Q: What does PET-MAD (a learned potential) give for C hopping along O-Si⁴⁺-O at a Si(001)/SiO2 interface, model A (around 31: Si-O-Si 161° and 148°)?
A: The energy change in the hop is -0.481 eV and the migration barrier is 1.91 eV.

Q: What does CCSD(T) at the basis limit give for the exchange channel of the reaction between H3Si–OCF3 and CF2?
A: The barrier is 1.598 eV and the reaction energy is -0.414 eV.

Task: estimate the PET-MAD (a learned potential, unrelaxed) result for As substituting for Ge in the amorphous Ti0.62(Si,Ge)0.38 contact film on Si0.5Ge0.5 (site 5, 7 Ti neighbors, sample 2).
Answer: segregation energy from the bulk -1.11 eV

Q: What does PET-MAD (a learned potential) give for N hopping along Si¹⁺-Si³⁺-O at a Si(111)/SiO2 interface, model A (entry 29: Si-Si 2.34 Å, Si-O-Si 136°) at -1.2% strain?
A: The formation energy relative to the atom in crystalline Si is -1.35 eV and the energy change in the hop is 4.47 eV.

Task: estimate the LDA (SIESTA, unrelaxed, basis: double-ζ polarised) result for the Σ5 (310) symmetric tilt grain boundary in rhodium.
Answer: specific resistance 0.5377 fΩ m²

Task: estimate the r²SCAN result for a Σ = 19 (331) boundary in copper modeled in a cell 2 times the base size with carbon occupying interstice 1 and sulfur substituting for the small-volume boundary atom.
Answer: segregation energy per defect -0.611 eV, excess volume 0.911 Å and specific resistance 1.030 fΩ m²

Task: estimate the PET-MAD (a learned potential, unrelaxed) result for Sb for Si in the film (site 14, with 5 Ti, 1 Ge and 2 Si as neighbours) at a contact of amorphous Ti0.33(Si,Ge)0.67 on Si0.5Ge0.5, sample 2.
Answer: segregation energy from the bulk -0.361 eV

Task: estimate the PET-MAD (a learned potential) result for a Σ3 (110) twist boundary in copper with the host atom at the compressed site removed.
Answer: segregation energy per defect -1.14 eV, boundary energy 0.796 J/m² and excess volume 0.157 Å

Q: What does PET-MAD (a learned potential) give for Pd hopping along Si³⁺-Si³⁺-O at a Si(001)/SiO2 interface, model B (entry 1: Si-Si 2.26 Å, Si-O-Si 123°) at +5.0% strain?
A: The energy change in the hop is -0.239 eV and the migration barrier is 0.742 eV.

Task: estimate the PET-MAD (a learned potential) result for B hopping along Ge(for Si⁰)-Si³⁺-O at a Si(110)/SiO2 interface, model E (entry 1: Si-Si 2.34 Å, Si-O-Si 115°) at +3.0% strain with charge +1.
Answer: energy change in the hop 1.40 eV and migration barrier 1.40 eV

Task: estimate the BEEF-vdW (VASP) result for atomic oxygen on the Co–Co–Ni(111) surface.
Answer: O adsorption energy at 1/4 ML -2.50 eV and change in work function at 1/4 ML 0.62 eV

Q: What does PET-MAD (a learned potential, unrelaxed) give for S for Ge in the film (site 3, with 8 Ti and 2 Si as neighbours) at a contact of amorphous Ti0.62(Si,Ge)0.38 on Si0.5Ge0.5, sample 4?
A: The segregation energy from the bulk is -2.12 eV.

Task: estimate the PET-MAD (a learned potential) result for Si migration along the Si⁰–Si²⁺–O path at a rough Si(001)/SiO2 interface (entry 26, Si–Si bond length 2.38 Å, Si–O–Si bond angle 142°).
Answer: formation energy relative to the atom in crystalline Si 3.98 eV and energy change in the hop -1.63 eV

Task: estimate the PET-MAD (a learned potential) result for a (20-21) ruthenium grain boundary doped with O interstitially in void 3 and substitutionally on the loosely packed Ru site.
Answer: segregation energy per defect -0.937 eV, boundary energy -0.429 J/m² and excess volume 1.09 Å

Task: estimate the HSE06 with spin–orbit coupling result for In for Si in plane 4 (site 4, with 4 Si as neighbours) at a contact of amorphous Ti0.50Si0.50 on Si, sample 3.
Answer: segregation energy from the bulk -1.08 eV and shift of the electron barrier 0.695 eV

Task: estimate the CCSD(T) at the basis limit result for the insertion of C(OH)(CH3) into the H3C–SnH3 bond.
Answer: insertion barrier 42.63 kJ/mol, reaction energy -232.18 kJ/mol and singlet-triplet gap of the attacker 130.64 kJ/mol

Task: estimate the r2SCAN (our DFT code, four layers) result for chemisorbed oxygen on Pt(111) with -2% lattice strain.
Answer: O adsorption energy at 1/4 ML -1.01 eV, O adsorption energy from 1/4 to 1/2 ML -0.554 eV, O adsorption energy from 1/2 to 1 ML 1.07 eV, change in work function at 1/4 ML 0.066 eV and upright O vibration at 1/4 ML 489 cm⁻¹

Task: estimate the HSE06 (CP2K, on a learned potential's structure, spin orbit: False) result for P migration along the O–Ge–O path (Ge substituting for Si⁴⁺) at the Si(001)/SiO2 interface (model A, around site 32, Si–O–Si angles of 167° and 165°).
Answer: energy change in the hop -0.260 eV and migration barrier 0.457 eV

Q: What does HSE06 (our DFT code) give for O* on the Al monolayer of Al/V/Ti(0001) with -4.5% applied strain?
A: The O adsorption energy at 1/4 ML is -4.21 eV, the O adsorption energy from 1/4 to 1/2 ML is -4.39 eV, the O adsorption energy from 1/2 to 1 ML is -5.12 eV and the change in work function at 1/4 ML is -0.17 eV.

Q: What does r2SCAN (our DFT code, on VASP's structure) give for C-doped a-Ti0.50(Si,Ge)0.50/Si0.5Ge0.5 contact sample 9 (dopant on Si site 1, plane 2, coordination: 2 Ge + 2 Si)?
A: The segregation energy from the bulk is 0.0171 eV and the shift of the electron barrier is 0.0279 eV.

Task: estimate the PET-MAD (a learned potential) result for a (10-11) ruthenium grain boundary with boron atoms occupying interstices 1 and 3.
Answer: segregation energy per defect -1.21 eV and excess volume 0.968 Å

Task: estimate the PET-MAD (a learned potential) result for Se hopping along O-Si⁴⁺-O in amorphous SiO2, model B (around 110: Si-O-Si 144° and 135°) at -2.1% strain with charge -1.
Answer: formation energy relative to the atom in crystalline Si and a host with the same charge 2.99 eV and migration barrier 0.652 eV

Task: estimate the PET-MAD (a learned potential) result for the O-Zn-O migration pathway of Ge at the Si(110)–SiO2 boundary with Zn in place of Si⁴⁺ (structural model D, 127° and 136° Si-O-Si angles around site 8).
Answer: formation energy relative to the atom in crystalline Si -1.77 eV and migration barrier 1.67 eV

Task: estimate the PET-MAD (a learned potential) result for O adsorbed on a Mg/Pb/Mg(0001) sandwich structure strained by +8%.
Answer: O adsorption energy at 1/4 ML -5.34 eV, O adsorption energy from 1/4 to 1/2 ML -5.61 eV, O adsorption energy from 1/2 to 1 ML -5.94 eV and upright O vibration at 1/4 ML 264 cm⁻¹